DFT results

PET-OMat-S (machine-learned potential) gives TaNb3AsSb3 [Pmm2, #25] a lowest zone-centre optic mode frequency (negative when imaginary) of 52.30 cm-1.

DFT-PBEsol gives Cd5SeTe4 [R3m, #160] (-3% biaxial strain in the (0001) plane) (remark: without LO-TO splitting) a highest Γ-point phonon frequency of 189 cm-1.

DFT-HSE06 predicts that CaTiSb2 [R3m, #160] (remark: without LO-TO splitting) has a highest Γ-point phonon frequency of 241 cm-1.

PET-OMat-S (machine-learned potential) predicts that Ga4C3 [R-3m, #166] (-0.8% biaxial strain in the (0001) plane) has an average volume per atom of 12.5 Å3/atom.